First-principles data

| compound | system | functional | remark | result |
|---|---|---|---|---|
| amorphous Ga-Zn mixed oxide with a molar Ga-to-Zn ratio of 5:1 | Ga atom (bonded to 5 O and 1 H; to 4 O without the defect; 1.81 Å from the defect) at interstitial H (charge -1; as H on metal; nearest metals Ga at 1.5 Å, Ga at 1.8 Å, Ga at 3.0 Å, Ga at 3.1 Å and Ga at 3.2 Å) | LAK on r²SCAN geometries | such values missed their lab check; a learned potential made the glass; usually not the lowest form at this charge | ⁷¹Ga quadrupolar coupling constant C_Q -10.8 MHz |
| InGaZnO$_{4}$ (amorphous, quench rate = 270 K/ps) | Ga atom (bonded to 4 O; 3.37 Å from the defect) at interstitial H (charge -1; as H on metal; nearest metals In at 1.8 Å, In at 2.8 Å, Zn at 3.1 Å, Ga at 3.1 Å and Zn at 3.3 Å) | LAK on r²SCAN geometries | such values missed their lab check; a learned potential made the glass; usually not the lowest form at this charge | ⁷¹Ga quadrupolar coupling constant C_Q -21.5 MHz |
| non-crystalline In–Ga–Zn oxide with [In]:[Ga]:[Zn] = 1:1:2 | Ga atom (neighbours O at 1.82, 1.83, 1.84 and 1.85 Å; nearest metal Ga at 2.99 Å; 3.81 Å from the defect) at interstitial H (charge +1; as a hydroxyl; nearest metals Zn at 2.3 Å, Zn at 2.6 Å, Zn at 2.6 Å, In at 2.7 Å and In at 2.8 Å) | r2SCAN meta-GGA | such values missed their lab check; a learned potential made the glass | ⁷¹Ga quadrupolar coupling constant C_Q 6.9 MHz; η (EFG) 0.71 |
| amorphous In-Ga mixed oxide with a molar In-to-Ga ratio of 3:1 | Ga atom (bonded to 5 O; to 4 O without the defect; 3.44 Å from the defect) at an O vacancy (charge +2; the missing O was bonded to 2 In and 2 Ga; nearest metals In at 2.2 Å, Ga at 2.4 Å, In at 2.5 Å, Ga at 2.6 Å and Ga at 3.4 Å) | LAK on r²SCAN geometries | such values missed their lab check; a learned potential made the glass; includes a lasting rearrangement of the glass; the sign means little, as η is near 1 | ⁷¹Ga quadrupolar coupling constant C_Q -12.3 MHz |
| non-crystalline In–Ga–Zn oxide with [In]:[Ga]:[Zn] = 1:3:2 | Ga atom (bonded to 4 O at 1.78 to 1.94 Å), defect-free, quenched sample 2 | r²SCAN with semicore states | such values missed their lab check; a learned potential made the glass | ⁷¹Ga quadrupolar coupling constant C_Q -25.7 MHz |
| amorphous In-Ga mixed oxide with a molar In-to-Ga ratio of 1:1 | Ga atom (bonded to 4 O; 4.00 Å from the defect) at an O vacancy (charge 0; the missing O was bonded to 2 In and 1 Ga; nearest metals Ga at 1.7 Å, In at 1.9 Å, In at 2.0 Å, Ga at 3.7 Å and In at 3.7 Å) | HSE06 on r²SCAN geometries | such values missed their lab check; a learned potential made the glass; the structure isn't a minimum in HSE06 | ⁷¹Ga quadrupolar coupling constant C_Q -20.4 MHz |
| amorphous-phase Ga$_{2}$O$_{3}$ | Ga atom (bonded to 5 O; 3.57 Å from the defect) at interstitial H (charge -1; as H on metal; nearest metals Ga at 1.6 Å, Ga at 1.9 Å, Ga at 2.8 Å, Ga at 2.9 Å and Ga at 2.9 Å) | r2SCAN meta-GGA | such values missed their lab check; a learned potential made the glass; usually not the lowest form at this charge; the sign means little, as η is near 1 | ⁷¹Ga quadrupolar coupling constant C_Q 16.7 MHz; η (EFG) 0.98 |
| non-crystalline In–Ga–Zn oxide with [In]:[Ga]:[Zn] = 2:1:1 | Ga atom (bonded to 4 O; 3.66 Å from the defect) at an O vacancy holding one H (charge +1; as H on metal; the missing O was bonded to 1 In, 1 Ga and 1 Zn; nearest metals Zn at 1.7 Å, In at 2.1 Å, Ga at 2.5 Å, Ga at 3.0 Å and Zn at 3.6 Å) | HSE06 on r²SCAN geometries | such values missed their lab check; a learned potential made the glass; includes a lasting rearrangement of the glass | ⁷¹Ga quadrupolar coupling constant C_Q -19.3 MHz |
| non-crystalline In–Ga–Zn oxide with [In]:[Ga]:[Zn] = 3:1:1 | Ga atom (bonded to 5 O at 1.88 to 1.99 Å), defect-free, quenched sample 2 | HSE06 on r²SCAN geometries | such values missed their lab check; a learned potential made the glass | ⁷¹Ga quadrupolar coupling constant C_Q 18.1 MHz |
| amorphous In-Ga-Zn oxide (In:Ga:Zn = 1:3:6) | Ga atom (bonded to 4 O at 1.82 to 1.88 Å), defect-free, quenched sample 2 | LAK on r²SCAN geometries | such values missed their lab check; a learned potential made the glass; the sign means little, as η is near 1 | ⁷¹Ga quadrupolar coupling constant C_Q -11.9 MHz |
| non-crystalline In–Ga–Zn oxide with [In]:[Ga]:[Zn] = 4:1:1 | Ga atom (bonded to 5 O; 2.65 Å from the defect) at interstitial H (charge +1; as a hydroxyl; nearest metals Zn at 2.3 Å, In at 2.6 Å, Ga at 2.7 Å, In at 2.7 Å and In at 2.9 Å) | HSE06 on r²SCAN geometries | such values missed their lab check; a learned potential made the glass; includes a lasting rearrangement of the glass | ⁷¹Ga quadrupolar coupling constant C_Q -10.3 MHz |
| non-crystalline In–Ga–Zn oxide with [In]:[Ga]:[Zn] = 3:2:1 | Ga atom (bonded to 4 O at 1.83 to 1.89 Å), defect-free, quenched sample 2 | r2SCAN meta-GGA | such values missed their lab check; a learned potential made the glass | ⁷¹Ga quadrupolar coupling constant C_Q 9.1 MHz; η (EFG) 0.65 |